Simulation summary

Formula & Space group & Theory & Result \\
\hline
Ba2Pt6SiB & R-3m & r²SCAN & absorptive part of the interband relative permittivity at 0.5 eV 74; absorptive part of the interband relative permittivity at 0.75 eV 38; absorptive part of the interband relative permittivity at 1 eV 27; absorptive part of the interband relative permittivity at 1.25 eV 27; absorptive part of the interband relative permittivity at 1.5 eV 20; absorptive part of the interband relative permittivity at 2 eV 16 \\
MgRuZn & Imma & r²SCAN & C44 68.1 GPa; C55 78.1 GPa; C66 43.0 GPa \\
Sr5Bi2Te2S6 & P-3m1 & r²SCAN+rVV10 & bulk/shear modulus ratio 1.61; v_l 3.85 km s⁻¹; transverse wave speed c_T 2.24 km s⁻¹; average acoustic velocity 2.49 km s⁻¹; Debye temperature 241 K; minimum lattice thermal conductivity 0.49 W/mK \\
NaCuCdSe2 & P2/c & r²SCAN & effective hole mass m_h along the reciprocal axis a* 0.45 m0; hole mass along the b-axis 1.4 m0; effective hole mass along the crystallographic c axis 2.3 m0 \\
Zr4C2Sb & Cmcm & r²SCAN & wavelength at the reflectance minimum 510 nm; minimum reflectance of the dip 40 % \\
RbAcSiTe4 & P21/m & r²SCAN+rVV10 & formation energy per atom -1.09 eV/atom \\
AcNpO5 & Immm & r²SCAN shifted to the HSE06 gap with spin–orbit coupling & long-wavelength index of refraction 2.04; optical permittivity ε_opt 4.16; refractive index n (λ = 589 nm) 2.12; long-wavelength birefringence 0.025; birefringence (λ = 589 nm) 0.072; V-number 14 \\
La2Co2In & Immm & r²SCAN & formation energy per atom -0.15 eV/atom \\